Computed values

Sn2GeSi2 in P-1, No. 2 by SG4 -> DOS within ~0.4 eV of EF 0.115 states/eV per atom
ZrSc2O in Cmmm, No. 65, neutral V_Sc, cell size N_atoms = 36 by DFT-LDA -> DOS within ~0.4 eV of EF 0.955 states/eV per atom
Ta4Nb4CN3 in P3m1, neutral N vacancy (site 1 of 3), 48-atom cell by hybrid DFT (HSE06) -> DOS within ~0.4 eV of EF 0.382 states/eV per atom
Sc2TiN3 in I4/mmm, B substituting for N (next to 5 Sc and 1 Ti), 1 in 15 by hybrid DFT (HSE06) -> DOS within ~0.4 eV of EF 0.126 states/eV per atom
Sc3C2Sb in P63/mmc, No. 194, Nb_Sc (3-fold site), substituted fraction x = 1/18 by DFT (PBEsol) (remark: doubtful: the cells may differ in a second way, such as a distortion that only some of them made, so their differences needn't come from the stated change) -> DOS within ~0.4 eV of EF 0.357 states/eV per atom
Mg2Sc3Hf in P4/mmm by M11-L -> DOS within ~0.4 eV of EF 0.751 states/eV per atom
La2RuIrP2O2 in P-4m2, neutral P vacancy, 32-atom cell by HSEsol -> DOS within ~0.4 eV of EF 0.119 states/eV per atom
GaTa5Si2 in Fmmm, No. 69 by N12 -> DOS within ~0.4 eV of EF 0.292 states/eV per atom
SnIn2Ag5 in Pmmm, No. 47, Zn_In, Zn doping level: 12.5% by DFT (r2SCAN) -> DOS within ~0.4 eV of EF 0.294 states/eV per atom
ScGe in Pnma, neutral Sc interstitial, 32-atom cell by hybrid DFT (HSE06) -> DOS within ~0.4 eV of EF 0.402 states/eV per atom
BiSnCa2O6 in R3, No. 146, neutral H_i, cell size N_atoms = 30 by hybrid DFT (HSE06) -> DOS within ~0.4 eV of EF 0.013 states/eV per atom
Au4SiSb11Se12 in Cm, No. 8 by DFT (r2SCAN) -> DOS within ~0.4 eV of EF 0.310 states/eV per atom